Computed values

Crystal & Space group & System & Functional & Remark & Result \\
\hline
dissociation of adsorbed HCO into CO* and H* on Al-terminated ZrAl3(110) (D0₂₃ structure) & - & - & harmonic transition-state theory on optB88-vdW//rev-vdW-DF2 & the same calculation in rev-vdW-DF2 missed its lab check on barriers; the barrier may be too low, as DFT didn't follow the whole path & log10 of the forward rate constant in s⁻¹ (200 °C) 2.6; log10 of the forward rate constant in s⁻¹ (300 °C) 4.5; log10 of the forward rate constant in s⁻¹ (400 °C) 5.9; log10 of the backward rate constant in s⁻¹ (300 °C, per site at unit coverages) 4.9 \\
bimolecular gas-phase insertion step SiF2 + Si(CH3)4 → CH3Si(CH3)2SiF2CH3 & - & - & PBE0-D3(BJ)//ωB97X-D3(BJ) & - & reaction enthalpy at 298 K -150.6 kJ/mol \\
(101) surface of α-cristobalite SiO2 with 4.9 Q³ silanols per nm² & - & reaction O-AlH2(NEtMe2)* + NH3 → O-AlH(NH2)(NEtMe2)* + H2 (co-reactant's ligand exchange; following O-H* + AlH3(NEtMe2) → O-AlH2(NEtMe2)* + H2; the grafted Al is bonded to one O of the surface), periodic cell with a 1.63 nm² cross section & transition-state theory on r²SCAN+rVV10 & this method missed its lab check on barriers; a lower path may exist & log10 of the rate constant of crossing the barrier in s⁻¹ (from the adsorbed state, 300 °C) 7.1; log10 of the rate constant of crossing the barrier in s⁻¹ (from the adsorbed state, 400 °C) 7.8 \\
hydroxylated anatase TiO2(001) surface (4.7 terminal OH/nm²) & - & surface Ti atom (bonded to 5 O, and to F of the adsorbate; 1.7 Å below the adsorbate-free surface's top heavy atom; Ti-O 1.89 to 2.03 Å, Ti-adsorbate F 2.07 Å) beside intact adsorbed MoF6, surface concentration Γ = 0.78 nm⁻² & HSE06 ΔSCF on r²SCAN+rVV10 geometries & its lab check passed, but had no case like this; the real surface's full reconstruction is left out; at best metastable, as a reacted form is lower; less sure for a transition metal in a compound & core-level Ti 2p3/2 binding-energy shift (relative to the substrate's own line) 0.33 eV \\
sphalerite zinc telluride & - & aluminum-aluminum pair (Al_Zn–Al_Zn), charge 0, Cs symmetry, atom: one of the defect's two Al, with 1 Al and 4 Te as neighbours & r2SCAN & - & on-site force constant (stiffest axis, with all other atoms held) 8.51 eV/Å²; on-site force constant (middle axis, with all other atoms held) 8.39 eV/Å²; on-site force constant (softest axis, with all other atoms held) 4.11 eV/Å² \\
H3O⁺-assisted cleavage of the Si–O bond by HF in water for the Si(OH)3-OSi(OH)2F cluster model of SiO2 & - & 3 extra explicit H2O, [preassociated etchant] = 1 M, associative mechanism & r²SCAN-D4/SMD//B3LYP-D4 & this method missed its lab check; in ωB97M-V/SMD it lies below a neighboring minimum, so is no barrier from that side & Gibbs energy of the second transition state relative to the separated reactants (H transfer, 25 °C) 38.3 kJ/mol; Gibbs energy of the third transition state relative to the separated reactants (Si-O breaks and H transfer, 25 °C) 40.2 kJ/mol \\
reaction Ru(Me-amd)2(CO)2* → Ru(Me-amd)2(CO)* + CO* on Ru(0001) precovered with 5.0 CH3 per nm² & - & 1.59 nm² cell, Me-amd: N,N'-dimethylacetamidinate & harmonic transition-state theory on optB88-vdW//rev-vdW-DF2 & the same calculation in rev-vdW-DF2 missed its lab check on clean surfaces' barriers; any barrier to entering the layer is left out; may be too fast, as any rise to the separated fragments isn't counted & log10 of the reaction probability per collision from the gas (300 °C, if the layer doesn't block it) 0.0 \\
diamond-cubic Ge & Fd-3m & vanadium (V, which isn't a vacancy) on Ge's site, at the measured lattice, charge -1, spin 1, about Td symmetry, nucleus: Ge with 4 Ge at 2.45 Å, 8.0 Å from the atom with the most spin, mean of 12 alike & HSE06 & the isotropic part lacks core polarization & isotropic ⁷³Ge hyperfine coupling a 0.73 MHz; axial ⁷³Ge hyperfine coupling b (A∥ = a + 2b) 0.08 MHz \\
initially bare ZrN(100) with 2.4 N per nm² removed and 3 F put in place of each & - & removal of one surface atom as ZrF(g), lateral cell area of 0.84 nm² & r²SCAN+rVV10 & not checked against measurements; an upper bound & removal energy (at the easiest site found, with any ligands taken from the surface) 8.13 eV \\
CH2CHCHC* → CHCHCHC* + H* on Co(0001) & - & - & rev-vdW-DF2 & this method missed its lab check & activation barrier from the adsorbed reactant 0.42 eV \\
indium zinc oxide (amorphous, 1 In per 5 Zn) & - & Zn atom (bonded to 4 O; 3.54 Å from the defect) at two interstitial H from a split H2 (charge 0; as one H on metal and a hydroxyl; the metals nearest to either H are Zn at 1.7 Å, Zn at 1.7 Å, Zn at 2.3 Å, Zn at 2.4 Å and Zn at 2.6 Å) & LAK on r²SCAN geometries & such values missed their lab check; a learned potential made the glass & quadrupole coupling C_Q of ⁶⁷Zn -16.1 MHz \\
m-hafnium dioxide & - & tungsten-hydrogen pair (W_Hf–H_i), charge 0, spin 1/2, about C1 symmetry, nucleus: O with 1 W at 2.01 Å, 2 Hf at 2.05 to 2.14 Å and 1 H at 2.18 Å, 2.01 Å from the atom with the most spin & r²SCAN on HSE06 geometries & in a test radical the isotropic part was over 25% off the all-electron value & isotropic ¹⁷O hyperfine coupling a -2.52 MHz; axial ¹⁷O hyperfine coupling b (A∥ = a + 2b) -6.97 MHz \\